Calculated properties

Cs₂SnHgBr₆ (R3̄, rhombohedral), Brᵢ (q = 0), 30-atom supercell; DFT-HSE06; theoretical occupied-unoccupied gap: 0.000 eV
In₅P₄As (R3̄m, rhombohedral); DFT-PBEsol; C44: 49.30 GPa; polycrystalline Poisson's ratio ν (Hill average): 0.297; vL (polycrystal): 4.636 km/s; vt (polycrystal): 2.491 km/s; elastic-constant Debye temperature TD: 301.3 K
LaIr₂ (Fd3̄m, cubic); DFT-r2SCAN; DOS within ~0.4 eV of EF: 0.663 states/eV per atom
Mn₂RuZnN (P4/mmm, tetragonal), Va_{Ru} (q = 0), 40-atom supercell; DFT-r2SCAN; mean outward relaxation of the nearest neighbours around the defect: -0.140 Å; maximum host-atom displacement Δr_max: 0.140 Å
La₅CS₄, (110) film, slab thickness ca. 13 Å, Miller indices {210} in the underlying cubic lattice, Ce substitution at the outermost La positions; DFT-r2SCAN; DOS within ~0.2 eV of EF: 0.479 states/eV per atom; spin polarization around the Fermi energy: 14.09 %; largest atomic spin magnetic moment: 0.909 μB
Sr2Pt3Ga4Sn (P-4m2); HSE12s; DOS within ~0.4 eV of EF: 0.400 states/eV per atom
GeSbSe (C2/m, monoclinic); MACE-MPA-0+D3(BJ) (machine-learned potential); lowest optical-branch frequency at the BZ center (negative for an imaginary mode): 37.04 cm-1
Sc8P3Te3S (R-3m), neutral Te-on-Sc antisite (5-fold site), 30-atom cell, from the pure elements; DFT-HSE06 (remark: doubtful: it includes the strain energy of another functional's geometry); formation energy E_f: -1.3 eV
LaAlSi2 (P-3m1), (11-20) surface, 8.3 Å film; DFT-PBEsol; surface formation energy: 1.1 J/m²
(010)-oriented Ag₂CuAl₄ surface (Imm2, orthorhombic), 9.6 Å thin film; EAM (force field); surface formation energy: 1.1 J/m²
silicon monotelluride (SiTe) (C2, monoclinic), sheet, 3-layer stack; r2SCAN+rVV10; ionisation energy: 4.3 eV
La₂Co₇PtSi₂ (C2/m, monoclinic); DFT-PBEsol; cell volume per atom: 14 Å^3/atom